Calculated properties

rearranged form of bare C54-TiSi2(001), after adsorbing 5.1 Cl per nm², removal of one surface atom as TiCl(g), periodic surface cell, 1.57 nm² in area; r2SCAN+rVV10 (remark: not checked against measurements; a rebuilt layer, which a real surface needn't reach; an upper bound); removal energy (at the easiest site found, with any ligands taken from the surface) 5.87 eV